Simulation summary

Task: estimate the PBEsol ΔSCF on HSE06 geometries result for an O atom (bonded to 1 Al at 1.77 Å and 2 In at 2.07 to 2.15 Å; 2.5 Å from the defect's centre; 2.0 Å into the amorphous In3GaZn2O8 from the interface) at an O vacancy with added S (charge +4; 1.3 Å into the amorphous In3GaZn2O8 from the interface) in a stack of a-Al2O3/a-In3GaZn2O8 stack (remark: atoms' shifts narrowly missed their lab check; one small model of the interface; includes a wider rearrangement of the stack; atoms move off their sites; the passivant doesn't stay bonded at the defect).
Answer: defect-induced shift in the O 1s binding energy of the same atom 1.35 eV, O 1s initial-state shift referenced to the same atom without the defect 1.73 eV and core-hole screening contribution to the O 1s shift with respect to the same atom in the absence of the defect -0.38 eV

Task: estimate the HSE06 ΔSCF on r2SCAN geometries result for an O atom (of a hydroxyl; neighbours Zn at 1.88 Å (which has 4 O), Zn at 1.90 Å (3 O); H at 0.973 Å; 0.97 Å from the defect) at interstitial H (charge -1; as a hydroxyl; nearest metals Zn at 2.4 Å, Zn at 2.4 Å, Ga at 2.5 Å, Zn at 2.9 Å and Zn at 3.1 Å) in amorphous gallium-zinc oxide (1:2 Ga:Zn) (remark: a learned potential made the glass; metals trap two of the electrons, and in HSE06 such forms are almost never as stable as charge +1; includes a lasting rearrangement of the glass; without the cell's charged background, about 0.2 eV higher per unit of positive charge).
Answer: O 1s core-level binding energy shift relative to the O average in the defect-free film 0.64 eV

Q: What does r2SCAN ΔSCF give for an O atom (neighbours Zn at 2.00 Å (which has 4 O), In at 2.08 Å (5 O), In at 2.23 Å (6 O), In at 2.27 Å (6 O)) in amorphous indium gallium zinc oxide with an atomic ratio of In:Ga:Zn = 3:2:1 (undefected host, quenched structure no. 7) (remark: not checked against measurements; a learned potential made the glass)?
A: The O 1s core-level binding energy shift relative to the O average in the defect-free film is 0.17 eV.

Q: What does PBEsol ΔSCF on HSE06 geometries give for an O atom (bonded to 1 H at 0.97 Å, 1 Si at 1.73 Å and 1 Al at 1.93 Å; bonded to the added H; 0.8 Å into the amorphous Al2O3 from the interface at the Si face (0001) of 4H-SiC) at interstitial H (charge +1; 1.2 Å into the amorphous Al2O3 from the interface at the Si face (0001) of 4H-SiC) in a stack of Al2O3 on (0001) 4H-SiC (remark: atoms' shifts narrowly missed their lab check; one small model of the interface)?
A: The defect-induced shift in the O 1s binding energy of the same atom is 3.50 eV, the O 1s initial-state shift referenced to the same atom without the defect is 3.05 eV and the core-hole screening contribution to the O 1s shift with respect to the same atom in the absence of the defect is 0.45 eV.

Task: estimate the HSE06 ΔSCF on r2SCAN geometries result for a vacancy–Ca defect pair (V_O–Ca_Hf) in m-hafnium dioxide (charge -2, on the O site with 3 Hf at 2.04 to 2.14 Å, atom: O with 2 Hf at 1.96 to 2.05 Å and 1 Ca at 2.20 Å, 2.2 Å from the defect) (remark: such values missed their lab check).
Answer: oxygen 1s core-electron binding energy minus its value at the same site in the defect-free lattice -1.10 eV and O 1s XPS chemical shift vs. the mean of all oxygen sites in the defect-free crystal -1.36 eV

Q: What does LAK ΔSCF on r2SCAN geometries give for an O atom (neighbours Ga at 1.84 Å (which has 4 O), Ga at 1.91 Å (5 O), In at 2.37 Å (5 O), In at 2.39 Å (6 O); 3.91 Å from the defect) at an O vacancy holding one H (charge -1; as H on metal; the missing O was bonded to 2 In, 1 Ga and 1 Zn; nearest metals In at 1.7 Å, Zn at 2.2 Å, Ga at 2.3 Å, In at 3.1 Å and Ga at 3.4 Å) in amorphous indium gallium zinc oxide with an atomic ratio of In:Ga:Zn = 2:3:1 (remark: not checked against measurements; a learned potential made the glass; it may ionize in a larger cell; metals trap two of the electrons, and in HSE06 such forms are almost never as stable as charge +1; without the cell's charged background, about 0.2 eV higher per unit of positive charge)?
A: The O 1s core-level binding energy shift relative to the O average in the defect-free film is 0.36 eV.

Q: What does HSE06 ΔSCF on r2SCAN geometries give for an O atom (neighbours Ga at 1.98 Å (which has 5 O), In at 2.19 Å (4 O), In at 2.26 Å (6 O), In at 2.30 Å (5 O); 2.63 Å from the defect) at an O vacancy holding one H (charge +1; as H on metal; the missing O was bonded to 3 In and 1 Ga; nearest metals In at 2.1 Å, In at 2.1 Å, Ga at 2.4 Å, In at 2.6 Å and In at 3.6 Å) in amorphous indium-gallium oxide (3:1 In:Ga) (remark: not checked against measurements; a learned potential made the glass; without the cell's charged background, about 0.2 eV higher per unit of positive charge)?
A: The O 1s core-level binding energy shift relative to the O average in the defect-free film is 0.36 eV.

Q: What does HSE06 ΔSCF on r2SCAN geometries give for N on O's site next to Si on Hf's site in HfSiO4 [I41/amd] (charge -1, atom: O with 2 Si at 1.64 to 1.74 Å and 1 Hf at 2.17 Å, 1.7 Å from the defect) (remark: such values missed their lab check)?
A: The O 1s XPS chemical shift relative to the defect-free host is 0.83 eV.

Q: What does HSE06 ΔSCF give for an O atom (bonded to 2 Si at 1.65 to 1.67 Å with an angle of 170°; 1.4 Å from the defect's centre; 2.5 Å into the amorphous Si4O5N2 from the interface) at an O vacancy with added F (charge 0; spin moment 1 μB; 2.1 Å into the amorphous Si4O5N2 from the interface) in a stack of Si4O5N2/Si(001) (remark: atoms' shifts narrowly missed their lab check; one small model of the interface; the mean of any spin-split line)?
A: The O 1s CLS vs. mean BE inside defect-free a-Si4O5N2 is 0.36 eV.

Q: What does HSE06 ΔSCF on r2SCAN+rVV10 geometries give for an O atom (in C13H17O4Zr; bonded to C and O; accepting an H bond from O; one of 2 alike) of the adsorbed product of the step O-Zr(MeCp)2(OMe)* + O3 → O-Zr(MeCp)(OMe)(MeCpO3)* (earlier: Zr(MeCp)2Me(OMe) binds at O-H and loses Me as CH4) on α-cristobalite SiO2(101) with 4.9 single silanols per nm² (coverage 0.61 per nm²) (remark: not checked against measurements; the product may have lower forms; less sure, as electrons probably drifted into a level that the hole pulls down)?
A: The O 1s core-level shift with respect to O bound to another O in gaseous O3 is -2.22 eV.

Q: What does LAK ΔSCF on r2SCAN geometries give for an O atom (neighbours In at 2.15 Å (which has 5 O), In at 2.15 Å (6 O), In at 2.15 Å (5 O)) in amorphous indium-gallium oxide (1:1 In:Ga) (undefected host, quenched structure no. 6) (remark: not checked against measurements; a learned potential made the glass)?
A: The O 1s core-level binding energy shift relative to the O average in the defect-free film is -0.34 eV.

Q: What does HSE06 ΔSCF on r2SCAN geometries give for an O atom (neighbours Ga at 1.95 Å (which has 3 O), Zn at 1.96 Å (4 O), Ga at 1.96 Å (5 O), Zn at 2.07 Å (4 O); 3.03 Å from the defect) at an O vacancy with one H 2.8 Å away (charge -1; as H on metal; the missing O was bonded to 1 Ga and 2 Zn; the metals nearest to the vacant site are Zn at 1.5 Å, Ga at 1.6 Å, Zn at 1.9 Å, Zn at 3.2 Å and Zn at 3.5 Å) in amorphous gallium-zinc oxide (1:5 Ga:Zn) (remark: not checked against measurements; a learned potential made the glass; metals trap two of the electrons, and in HSE06 such forms are almost never as stable as charge +1; without the cell's charged background, about 0.2 eV higher per unit of positive charge)?
A: The O 1s core-level binding energy shift relative to the O average in the defect-free film is 0.41 eV.

Task: estimate the PBEsol ΔSCF on r2SCAN geometries result for Cu on Al's site in rhombohedral LaAlO3 [R-3c] (charge -2, atom: O with 1 Al at 1.80 Å, 1 Cu at 2.08 Å and 4 La at 2.40 to 2.88 Å, 2.1 Å from the defect) (remark: such values missed their lab check).
Answer: O 1s XPS chemical shift relative to the defect-free host -0.77 eV

Q: What does r2SCAN ΔSCF give for an O atom (of a hydroxyl; neighbours Zn at 2.03 Å (which has 5 O), Zn at 2.19 Å (4 O), In at 2.28 Å (6 O); H at 0.982 Å; 0.98 Å from the defect) at an O vacancy holding two H (charge +2; as one H on metal and a hydroxyl; the missing O was bonded to 2 Ga and 1 Zn; nearest metals Ga at 1.8 Å, Ga at 1.9 Å, Zn at 2.6 Å, Zn at 3.2 Å and Ga at 3.4 Å) in amorphous indium gallium zinc oxide with an atomic ratio of In:Ga:Zn = 1:3:6 (remark: a learned potential made the glass; without the cell's charged background, about 0.2 eV higher per unit of positive charge)?
A: The O 1s core-level binding energy shift relative to the O average in the defect-free film is 1.57 eV.

Q: What does PBEsol ΔSCF on r2SCAN+rVV10 geometries give for an O atom (in C3H8AlO2; bonded to C and Al; accepting an H bond from O) of the adsorbed product of the step O-AlMe(OiPr)* + H2O → O-Al(OH)(OiPr)* + CH4 (earlier: AlMe2(OiPr) monomer binds at O-H and loses Me as CH4) on amorphous Ta2O5 with 4.7 OH per nm² (coverage 0.79 per nm²) (remark: not checked against measurements; one small patch, and a learned potential made the glass; the surface is metastable, as it has a lower form; the product may have lower forms)?
A: The shift in oxygen 1s binding energy from that of oxygen bonded to carbon and aluminum in dimethylaluminium isopropoxide vapour is -1.07 eV.

Q: What does HSE06 ΔSCF on r2SCAN geometries give for an O atom (of a hydroxyl; neighbours Ga at 1.96 Å (which has 6 O), In at 2.14 Å (5 O); H at 0.981 Å; 0.98 Å from the defect) at an O vacancy holding two H (charge +2; as one H on metal and a hydroxyl; the missing O was bonded to 2 In and 1 Ga; nearest metals Ga at 1.7 Å, In at 2.3 Å, In at 2.9 Å, In at 3.3 Å and Zn at 3.4 Å) in amorphous indium gallium zinc oxide with an atomic ratio of In:Ga:Zn = 3:1:1 (remark: a learned potential made the glass; includes a lasting rearrangement of the glass; without the cell's charged background, about 0.2 eV higher per unit of positive charge)?
A: The O 1s core-level binding energy shift relative to the O average in the defect-free film is 1.63 eV.

Task: estimate the PBEsol ΔSCF on HSE06 geometries result for an O atom (bonded to 1 Al at 1.78 Å and 2 Ga at 1.85 to 2.02 Å; 1.9 Å from the defect's centre; 0.7 Å into the amorphous Al2O3 from the interface) at an O vacancy (charge +2; 0.8 Å into the β-Ga2O3 from the interface) in a stack of amorphous Al2O3 on β-Ga2O3(-201) (remark: atoms' shifts narrowly missed their lab check; one small model of the interface; the glass has partly ordered; includes a wider rearrangement of the stack; includes this model's interface dipole).
Answer: EB shift of O 1s referenced to the mean line in β-Ga2O3 without the defect 1.22 eV, initial-state part of the O 1s shift (relative to the mean line inside the β-Ga2O3 without the defect) 0.81 eV and final-state (screening) part of the O 1s shift (relative to the mean line inside the β-Ga2O3 without the defect) 0.41 eV

Task: estimate the LAK ΔSCF on r2SCAN geometries result for an O atom (neighbours Ga at 1.85 Å (which has 4 O), Ga at 1.92 Å (4 O), Ga at 1.94 Å (5 O)) in amorphous indium-gallium oxide (1:2 In:Ga) (undefected host, quenched structure no. 6) (remark: not checked against measurements; a learned potential made the glass).
Answer: O 1s core-level binding energy shift relative to the O average in the defect-free film 0.28 eV

Task: estimate the PBEsol ΔSCF on HSE06 geometries result for an O atom (bonded to 1 Si at 1.62 Å and 1 Sb at 2.01 Å with an angle of 148°; bonded to the added Sb; 0.1 Å into the amorphous SiO2 from the Si/SiO2 interface at the channel's upper face) at a Si dangling bond (backed by two Si and one O) with Sb in place of the Si (charge 0; 0.3 Å into the Si from the Si/SiO2 interface at the channel's upper face) in a stack of HfO2 on Si(001) with an interfacial SiO2 layer (remark: atoms' shifts narrowly missed their lab check; one small model of the interface).
Answer: O 1s core-level shift relative to the mean binding energy inside the defect-free amorphous SiO2 on the channel's upper face -1.85 eV, initial-state effect on the O 1s core-level shift relative to the mean O 1s line of pristine amorphous SiO2 on the channel's upper face -0.39 eV and final-state effect on the O 1s core-level shift relative to the mean O 1s line of pristine amorphous SiO2 on the channel's upper face -1.46 eV

Task: estimate the r2SCAN ΔSCF result for the O atom (of those within 4 Å) whose 1s level changes most at interstitial H (charge -1) in amorphous indium-zinc oxide (2:1 In:Zn) (remark: not checked against measurements; a learned potential made the glass; without the cell's charged background, about 0.2 eV higher per unit of positive charge; some sites may ionize in a larger cell; some sites aren't minima in HSE06; some sites include a lasting rearrangement of the glass; most sites probably have a lower form).
Answer: O 1s core-level shift (CLS) from the mean O 1s binding energy of the defect-free film, averaged over the 10 sites with 3 In and 1 Zn nearest neighbours -0.26 eV, O 1s core-level shift (CLS) averaged over the 4 sites with 4 In as bonded neighbours and referenced to the mean O binding energy in the defect-free film -0.11 eV and O 1s core-level shift (CLS) from the mean O 1s binding energy of the defect-free film, averaged over the 3 sites with 1 In and 2 Zn nearest neighbours -0.38 eV

Q: What does PBEsol ΔSCF on HSE06 geometries give for an O atom (bonded to 2 Si at 1.61 to 1.63 Å with an angle of 148°; 2.1 Å from the defect's centre; at the Si0.75Ge0.25/SiO2 interface at the channel's lower face) at a Si dangling bond (backed by two Ge and one O) with added Cl (charge 0; 0.5 Å into the amorphous SiO2 from the Si0.75Ge0.25/SiO2 interface at the channel's lower face) in a stack of HfO2/SiO2 on Si0.75Ge0.25(001) strained to Si (remark: atoms' shifts narrowly missed their lab check; one small model of the interface; the alloy is an ordered stand-in)?
A: The defect-induced shift in the O 1s binding energy of the same atom is 0.07 eV, the O 1s initial-state shift referenced to the same atom without the defect is 0.07 eV and the core-hole screening contribution to the O 1s shift with respect to the same atom in the absence of the defect is 0.00 eV.

Task: estimate the r2SCAN ΔSCF on r2SCAN+rVV10 geometries result for an O atom (in CHO2; bonded to C, and to La of the surface; accepting an H bond from O) of reacted HCOOH (split into CHO2 (on La) and H (on O)) on clean hexagonal La2O3(0001) (coverage = 0.83/nm2) (remark: not checked against measurements; other products may be lower; a little less sure, as it converged slowly).
Answer: ΔBE(O 1s) vs. O bonded to C in HCOOH(g) -2.48 eV and O 1s BE shift due to final-state effects, referenced to O bound to C in HCOOH vapor -1.93 eV

Q: What does HSE06 ΔSCF on r2SCAN geometries give for an O atom (neighbours Ga at 1.81 Å (which has 4 O), Zn at 1.93 Å (4 O), Ga at 2.02 Å (4 O); 2.62 Å from the defect) at interstitial H (charge -1; as H on metal; nearest metals Ga at 1.6 Å, Zn at 2.7 Å, Ga at 3.1 Å, Ga at 3.2 Å and Zn at 3.3 Å) in amorphous indium gallium zinc oxide with an atomic ratio of In:Ga:Zn = 1:4:1 (remark: not checked against measurements; a learned potential made the glass; usually not the lowest form at this charge; without the cell's charged background, about 0.2 eV higher per unit of positive charge)?
A: The O 1s core-level binding energy shift relative to the O average in the defect-free film is -0.54 eV.

Task: estimate the HSE06 ΔSCF on r2SCAN geometries result for an O atom (of a hydroxyl; neighbours Zn at 1.92 Å (which has 4 O), Zn at 2.03 Å (5 O), Zn at 2.15 Å (4 O); H at 0.973 Å; 0.97 Å from the defect) at interstitial H (charge +1; as a hydroxyl; nearest metals Zn at 2.4 Å, Zn at 2.5 Å, Zn at 2.7 Å, Zn at 2.8 Å and Ga at 3.1 Å) in amorphous indium gallium zinc oxide with an atomic ratio of In:Ga:Zn = 3:1:2 (remark: a learned potential made the glass; without the cell's charged background, about 0.2 eV higher per unit of positive charge).
Answer: O 1s core-level binding energy shift relative to the O average in the defect-free film 1.85 eV

Task: estimate the HSE06 ΔSCF on r2SCAN geometries result for an O atom (neighbours Ga at 1.80 Å (which has 4 O), Ga at 1.82 Å (4 O), Zn at 1.97 Å (5 O)) in amorphous gallium-zinc oxide (5:1 Ga:Zn) (undefected host, quenched structure no. 7) (remark: not checked against measurements; a learned potential made the glass).
Answer: O 1s core-level binding energy shift relative to the O average in the defect-free film -0.35 eV

Q: What does r2SCAN ΔSCF give for an O atom (neighbours Zn at 2.00 Å (which has 4 O), Zn at 2.06 Å (5 O), Zn at 2.06 Å (4 O), In at 2.14 Å (5 O); 3.92 Å from the defect) at an O vacancy holding one H (charge +1; as H on metal; the missing O was bonded to 1 In and 2 Zn; nearest metals Zn at 1.9 Å, Zn at 2.0 Å, In at 2.3 Å, Zn at 2.8 Å and Zn at 3.1 Å) in amorphous indium gallium zinc oxide with an atomic ratio of In:Ga:Zn = 5:1:6 (remark: not checked against measurements; a learned potential made the glass; includes a lasting rearrangement of the glass; without the cell's charged background, about 0.2 eV higher per unit of positive charge)?
A: The O 1s core-level binding energy shift relative to the O average in the defect-free film is -0.52 eV.

Task: estimate the LAK ΔSCF on r2SCAN geometries result for an O atom (bonded to 4 Hf at 2.09 to 2.69 Å; 2.5 Å from the defect's centre; 4.3 Å into the monoclinic HfO2(010) from the electrode's outer plane) at interstitial F (1.9 Å into the monoclinic HfO2(010) from the electrode's outer plane) in a stack of monoclinic HfO2(010) with platinum(111) top and bottom electrodes (remark: atoms' shifts narrowly missed their lab check; one small model of the interface; the shift's zero is unsure by a few tenths of an eV).
Answer: ΔBE(O 1s) vs. the defect-free m-HfO2(010) mean at 3–5.5 Å from the metal -0.05 eV

Q: What does r2SCAN ΔSCF on HSE06 geometries give for an O atom (bonded to 2 Si at 1.63 to 1.65 Å with an angle of 168°; 2.9 Å from the defect's centre; 1.3 Å into the amorphous SiO2 from the interface) at a regular Si-Si bond with added N (charge 0; spin moment 1 μB; 1.2 Å into the Si from the interface) in a stack of nitrided SiO2 on (001) silicon (remark: atoms' shifts narrowly missed their lab check; one small model of the interface; the mean of any spin-split line)?
A: The O 1s CLS vs. mean BE inside defect-free a-SiO2 is -0.44 eV.

Task: estimate the HSE06 ΔSCF on r2SCAN geometries result for an O atom (neighbours Ga at 1.85 Å (which has 4 O), Zn at 1.87 Å (4 O), Zn at 1.95 Å (4 O); 3.83 Å from the defect) at an O vacancy with one H 4.1 Å away (charge -1; as H on metal; the missing O was bonded to 2 Ga and 1 Zn; the metals nearest to the vacant site are Zn at 1.3 Å, Ga at 1.4 Å, Ga at 2.5 Å, Ga at 3.3 Å and Ga at 3.7 Å) in amorphous gallium-zinc oxide (2:1 Ga:Zn) (remark: not checked against measurements; a learned potential made the glass; metals trap two of the electrons; includes a lasting rearrangement of the glass; without the cell's charged background, about 0.2 eV higher per unit of positive charge).
Answer: O 1s core-level binding energy shift relative to the O average in the defect-free film -0.93 eV

Q: What does LAK ΔSCF on r2SCAN geometries give for an O atom (neighbours Zn at 2.04 Å (which has 4 O), In at 2.19 Å (5 O), In at 2.22 Å (5 O), Zn at 2.27 Å (4 O); 3.88 Å from the defect) at interstitial H (charge -1; as H on metal; nearest metals In at 1.9 Å, In at 2.0 Å, In at 3.0 Å, Zn at 3.5 Å and Zn at 3.6 Å) in amorphous In-Ga-Zn oxide (In:Ga:Zn = 2:1:3) (remark: not checked against measurements; a learned potential made the glass; usually not the lowest form at this charge; includes a lasting rearrangement of the glass; without the cell's charged background, about 0.2 eV higher per unit of positive charge)?
A: The O 1s core-level binding energy shift relative to the O average in the defect-free film is 0.20 eV.

Q: What does HSE06 ΔSCF on r2SCAN geometries give for an O atom (of a hydroxyl; neighbours In at 2.09 Å (which has 5 O), In at 2.28 Å (6 O), In at 2.41 Å (6 O); H at 0.972 Å; 0.97 Å from the defect) at interstitial H (charge +1; as a hydroxyl; nearest metals In at 2.5 Å, In at 2.5 Å, In at 2.8 Å, In at 3.0 Å and In at 3.3 Å) in amorphous indium gallium zinc oxide with an atomic ratio of In:Ga:Zn = 4:1:1 (remark: a learned potential made the glass; without the cell's charged background, about 0.2 eV higher per unit of positive charge)?
A: The O 1s core-level binding energy shift relative to the O average in the defect-free film is 1.70 eV.

Task: estimate the HSE06 ΔSCF on r2SCAN+rVV10 geometries result for an O atom (in CO2; bonded to C; accepting an H bond from N) of reacted CO2 (turned into CH2NO2 (with NH2 from the slab, on Al)) on AlN(0001), with NH2 on three in four of the top Al atoms and NH3 on the rest (coverage 1.00 per nm²) (remark: not checked against measurements; the slab has an unscreened polarization field; other products may be lower).
Answer: ΔBE(O 1s) vs. O bonded to C in CO2(g) -6.01 eV